GdKSe2 [R-3m] was studied in HSE06, where its volume equals 29.8 Å³ per atom.
InAlWS6 [P-31c] was studied in r2SCAN, where its density of states within about 0.4 eV of the Fermi level equals 0.222 states/eV per atom.
CoPtPd2Si5 [P3m1] (+3% uniaxial strain along [0001]) was studied in r2SCAN+SOC, where its volume equals 15.3 Å³ per atom.
Within rev-vdW-DF2, Hf2NbTe6 [P-31m] (P-31m order with 33% unlike pairs) is found to have a density of states within about 0.4 eV of the Fermi level of 0.471 states/eV per atom and an energy relative to the P-31m order with 67% unlike pairs of -3.312 meV/atom.
HfTi3P2 [I4mm] was studied in PBEsol, where its formation energy equals -1.17 eV per atom.
Within revTPSS, Hf2Zn3Al3 [Pmmm] is found to have a density of states within about 0.2 eV of the Fermi level of 0.273 states/eV per atom.
Within r2SCAN+D3(BJ), 2H-VS2 [P63/mmc] is found to have a bulk modulus of 52 GPa.
Within HISS, C6H10Cl4N4Pt [P-1] (at 2 GPa) (remark: doubtful) is found to have a hole mass (harmonic mean over directions) of 2.844 m_e.
Cr6SnSi [P3] was studied in SCAN+rVV10 (remark: doubtful: it includes the strain energy of another functional's geometry), where its formation energy equals 0.15 eV per atom.
Within optB88-vdW, TaSbRh6 [P4/mmm] (-3.6% uniaxial strain along [110]) is found to have a density of states within about 0.2 eV of the Fermi level of 0.636 states/eV per atom.
Co2IrNi3Ga2 [P-4m2] (-0.75% biaxial strain in the (001) plane) was studied in PBEsol, where its net magnetic moment equals 0.52 μB per atom.
Ag2UF8 [I4/mmm] was studied in PBEsol, where its volume equals 15.9 Å³ per atom.
MgP4O8 [P-1] was studied in r2SCAN, where its volume equals 13.1 Å³ per atom.
Hf4Ru3Zn [P4/mmm] (at 8 GPa) was studied in PBEsol, where its volume equals 16.1 Å³ per atom.
Within PBEsol, Ir2Si [P-62m] is found to have a formation energy of -0.32 eV per atom.
Within r2SCAN, Ag2SiSeTe2 [Cmc21] (-1.6% biaxial strain in the (100) plane) is found to have a mean electron effective mass of 0.14 electron masses.
Within PBEsol, Y2AgGe6 [Amm2] is found to have a volume of 19.9 Å³ per atom.
Sc4Ir3 [R-3m] (-1% uniaxial strain along [11-20]) was studied in PET-OMat-S (machine-learned potential), where its energy relative to the unstrained cell equals 0.621 meV/atom and its uniaxial stress, positive in tension equals -1.075 GPa.
Measurements on MnB (Pnma) find a saturation moment per atom of 0.96 μB (extrapolated to 0 K). FeB-type MnB [Pnma] was studied in LDA (VWN), where its net magnetic moment equals 0.87 μB per atom.
Within WC, Sr3Sc2O6 [I4/mmm] is found to have a mean electron effective mass of 1.32 electron masses.
Within r2SCAN, Hf2Zr2C3O [R-3m] (at 15 GPa) is found to have a volume of 11.9 Å³ per atom.
Within PET-OMAD-S (machine-learned potential), Pb4Sn3S6Se [Cm] (remark: without LO-TO splitting) is found to have a highest zone-center phonon frequency of 215 cm⁻¹.
CdAg3 [P63/mmc] (+1.5% biaxial strain in the (0001) plane) was studied in r2SCAN, where its lattice constant a equals 5.949 Å, its lattice constant c equals 4.758 Å, its density equals 9.931 g/cm³, its mean distance to the nearest neighbour equals 2.929 Å, its shortest distance from Ag to its first shell of neighbours equals 2.925 Å and its longest distance from Ag to its first shell of neighbours equals 3.001 Å.
LiO2I [P42/ncm] was studied in BEEF-vdW (remark: without LO-TO splitting), where its highest zone-center phonon frequency equals 645 cm⁻¹.